Compound & Symmetry & Functional & Result \\
\hline
Sc$_{2}$Rh$_{3}$O$_{8}$ & C2/m & r²SCAN & minimum Rh–O interatomic distance 1.99 Å; minimum Sc–O interatomic distance 2.03 Å \\
Ag3Pb2PaSe6 & C2/m & r2SCAN+rVV10 & minimum Ag–Se interatomic distance 2.73 Å; minimum Pa–Se interatomic distance 2.77 Å; minimum Pb–Se interatomic distance 3.01 Å \\
Sc3Ni2Ag3 & P-62m & r²SCAN & minimum Sc–Ni interatomic distance 2.65 Å; minimum Ni–Ag interatomic distance 2.78 Å \\
RbCu(SO4)2 & P-1 & r²SCAN & minimum S–O interatomic distance 1.45 Å; minimum Cu–O interatomic distance 1.84 Å; minimum Rb–O interatomic distance 2.92 Å \\
Zr$_{6}$CuAl$_{2}$ & P$\bar{6}$2m & r²SCAN & minimum Zr–Cu interatomic distance 2.68 Å; minimum Zr–Al interatomic distance 2.96 Å \\
Sc$_{11}$Pt$_{4}$Al$_{9}$ & Cmmm & r²SCAN & minimum Sc–Pt interatomic distance 2.65 Å; minimum Al–Al interatomic distance 2.77 Å; minimum Pt–Al interatomic distance 2.77 Å; minimum Sc–Al interatomic distance 2.93 Å \\
Fe$_{2}$MnGe & P4/mmm & r²SCAN & minimum Fe–Fe interatomic distance 2.55 Å; minimum Mn–Ge interatomic distance 2.55 Å \\
SrPtSn$_{2}$Ge & I4mm & r²SCAN & minimum Pt–Ge interatomic distance 2.43 Å; minimum Pt–Sn interatomic distance 2.68 Å; minimum Sr–Ge interatomic distance 3.46 Å \\